DFT results

r2SCAN predicts that Sc6HfIn5 (Immm) has a computed VBM–CBM gap of 0.00 eV.

HSE06 gives Fe$_{2}$V$_{2}$O$_{7}$ (C2/m) a computed VBM–CBM gap of 1.32 eV.

HSE06 gives AgBiMgTe$_{3}$ (P2$_{1}$/m) a computed VBM–CBM gap of 0.24 eV.

HSE06 gives Ca$_{3}$PtSn$_{3}$Ge$_{2}$ (P$\bar{6}$2m) a computed VBM–CBM gap of 0.00 eV.

r2SCAN gives V$_{3}$Fe$_{3}$Al$_{2}$ (R3m) a computed VBM–CBM gap of 0.00 eV.

r²SCAN+rVV10 predicts that Sr3Al2As4 (Pnnm) has a computed VBM–CBM gap of 1.00 eV.

HSE06 predicts that SrMnInBr5 (C2/c) has a computed VBM–CBM gap of 4.24 eV.

HSE06 gives europium aluminum borate (C2) a computed VBM–CBM gap of 2.93 eV.

r²SCAN+rVV10 predicts that TlAtBr$_{4}$ (C2/c) has a computed VBM–CBM gap of 1.07 eV.

r²SCAN+rVV10 predicts that CeAg3Br2Cl6 (C2/m) has a computed VBM–CBM gap of 0.00 eV.

HSE06 gives Na$_{2}$SrIrO$_{4}$ (I$\bar{4}$m2) a computed VBM–CBM gap of 2.42 eV.

r2SCAN predicts that Hf$_{3}$Zr$_{2}$Sn (Cmmm) has a computed VBM–CBM gap of 0.00 eV.

r2SCAN predicts that HfPt$_{5}$P (P4/mmm) has a computed VBM–CBM gap of 0.00 eV.

GW (G0W0 from r²SCAN) gives Pb$_{3}$SnTe$_{4}$ (P4/mmm) a computed VBM–CBM gap of 0.71 eV.

r2SCAN predicts that Ca$_{4}$CrCo$_{2}$C$_{5}$ (C2/m) has a computed VBM–CBM gap of 0.00 eV.

HSE06 gives Na$_{3}$Cu$_{3}$As$_{2}$ (R$\bar{3}$m) a computed VBM–CBM gap of 0.93 eV.

HSE06 predicts that VNi$_{2}$P$_{3}$ (Pmc2$_{1}$) has a computed VBM–CBM gap of 0.00 eV.

HSE06 predicts that Co$_{2}$Pt$_{3}$Zn (P4/mmm) has a computed VBM–CBM gap of 0.00 eV.

HSE06 gives LuCd$_{2}$SbO$_{6}$ (R3) a computed VBM–CBM gap of 3.42 eV.

HSE06 predicts that Rb$_{2}$YGaCl$_{6}$ (R$\bar{3}$) has a computed VBM–CBM gap of 4.42 eV.

HSE06 gives Na$_{2}$Cu(AsO$_{4}$)(CO$_{3}$) (P2$_{1}$/m) a computed VBM–CBM gap of 2.45 eV.

r2SCAN gives AuIn$_{3}$Sn (C2/m) a computed VBM–CBM gap of 0.00 eV.

HSE06 predicts that RbAg$_{2}$AsS$_{4}$ (I222) has a computed VBM–CBM gap of 1.65 eV.

r2SCAN predicts that Mg3RhCu2 (P4/mmm) has a computed VBM–CBM gap of 0.00 eV.